{"compound": "TiNbRh2", "space_group": "I4/mmm", "method": "r2SCAN meta-GGA", "V/N [A^3/atom]": 15.2}